Task: estimate the PBEsol on r²SCAN+rVV10 geometries result for a free-standing (001) film of 6 cation layers cut from polar orthorhombic (Pca21) HfO2 (polar axis c, 1×2 cell, with 2 × (OH⁻ added on the positive face and H⁺ added on the negative face), doped with 1 La for Hf and 1 interstitial H per 52 Å² cell, dopants in the middle layers) (remark: not checked against measurements; sensitive to the arrangement of H; its sign can depend on which middle layer the dopants took).
Answer: change in E_vac(positive polar face) − E_vac(negative polar face) due to doping -1.13 eV

Q: What does r²SCAN on r²SCAN+rVV10 geometries give for a slab model of the orthorhombic Pca21 HfO₂ (001) surface (free-standing, 6 cation layers) (c-axis polarization, 1×2 cell (52 Å²) containing 1 O vacancy and 1 Mg in place of Hf, the dopants in the outermost cation plane on the P+ side, with 2 OH⁻ adsorbed on P+ and 2 H⁺ on P−) (remark: not checked against measurements; sensitive to the arrangement of H)?
A: The change in E_vac(positive polar face) − E_vac(negative polar face) due to doping is -0.24 eV.